Calculated properties

* amorphous SiO2 with 4.1 OH per nm², reaction O-H* + Al(iBu)3 → O-Al(iBu)2* + isobutane (Al(iBu)3 = triisobutylaluminium), 1.45 nm² cell, gas at 10 Pa: transition-state theory on HSE06-D3(BJ)//r²SCAN+rVV10 (remark: not checked against measurements; one patch of a glass that a learned potential made; the reference surface relaxed to a lower form; the slab has a lower form) log10 of the desorption rate constant of the gaseous product in s⁻¹ at 250 °C 12.9